Computed values

Q: What does PBEsol give for GdGeO (C2/m)?
A: The mean electron effective mass is 1.09 electron masses.

Task: estimate the r2SCAN result for Ag2HfSe3 (Imm2) (remark: doubtful).
Answer: mean electron effective mass 0.68 electron masses

Task: estimate the MS-PBEl result for cubic perovskite cesium magnesium trichloride (Pm-3m).
Answer: mean electron effective mass 0.38 electron masses

Q: What does r2SCAN give for MgZn5S4Te2 (P3m1)?
A: The mean electron effective mass is 0.18 electron masses.

Task: estimate the M06-SX result for KLi2Ag2NBr2 (R-3m).
Answer: mean electron effective mass 0.29 electron masses

Q: What does PBEsol give for BeHgGeSe4 (I-4)?
A: The mean electron effective mass is 0.11 electron masses.

Task: estimate the LDA result for K2PbSeSO8 (R3m).
Answer: mean electron effective mass 0.86 electron masses

Task: estimate the HSE06 result for K4Pt2S2TeSe (Cm) (remark: doubtful).
Answer: mean electron effective mass 0.51 electron masses

Q: What does MS1 give for RbBa2SbO (P4/mmm)?
A: The mean electron effective mass is 0.18 electron masses.

Q: What does PBEsol give for Sr2H2BrI (P4mm) (remark: doubtful)?
A: The mean electron effective mass is 0.46 electron masses.

Q: What does r2SCAN give for ordered BeZnTe0.5S1.5 (Pm)?
A: The mean electron effective mass is 0.33 electron masses.

Task: estimate the r²SCAN+D3(BJ)-ATM result for KCuTe (Cmcm).
Answer: mean electron effective mass 0.46 electron masses

Q: What does PBEsol give for ordered Cd0.8Hg0.2S (I-4m2)?
A: The mean electron effective mass is 0.08 electron masses.

Q: What does GLLB-SC give for BeZnTe2 (Cm)?
A: The mean electron effective mass is 0.41 electron masses.

Task: estimate the HLE17 result for Mg3O2Se (Immm).
Answer: mean electron effective mass 0.28 electron masses

Task: estimate the HSE06 result for Cs2LiAlCl6 (Fm-3m).
Answer: mean electron effective mass 0.49 electron masses

Task: estimate the vdW-DF3-opt2 result for K4TeSe (P4/mmm).
Answer: mean electron effective mass 0.30 electron masses

Task: estimate the PBEsol result for KCuH2 (I-42d) (remark: doubtful).
Answer: mean electron effective mass 0.40 electron masses

Task: estimate the PBEsol result for Zn3HfTi2N6 (C2/m) (remark: doubtful).
Answer: mean electron effective mass 0.76 electron masses

Task: estimate the SCAN+rVV10 result for Na2CdGeS4 (I-4).
Answer: mean electron effective mass 0.32 electron masses

Task: estimate the rev-vdW-DF2 result for palladium dioxide (PdO2) (P6_3mc).
Answer: mean electron effective mass 0.77 electron masses

Q: What does TASK give for Al2PAs (R3m)?
A: The mean electron effective mass is 0.31 electron masses.

Q: What does PBEsol give for SrSnP2O8 (C2/m)?
A: The mean electron effective mass is 0.64 electron masses.

Task: estimate the rVV10 result for Zn2SCl2 (P-3m1).
Answer: mean electron effective mass 0.34 electron masses